Calculated properties

thermal ALD of Ir on Ir(211) from Ir(MeCp)(chd), then O3, then H2, doses: 10 Pa for 2 s then 100 Pa for 10 s then 100 Pa for 10 s, with 5 s purges, chd: 1,3-cyclohexadiene
functional: a mean-field microkinetic model on rev-vdW-DF2 (worse than guessing on published processes)
remark: this model missed its lab check; every site acts as a step edge in the model; the precursor already loosens a ligand as it lands; the model has no sink for the precursor's carbon, so any that stays limits growth; by-products leave only because the model's crowding weakens their binding; self-limited growth, with solid C favoured; not yet steady; growth that counts as self-limited may still rise with the dose
net Ir loading per cycle at T = 200 °C: 1.8 atoms/nm²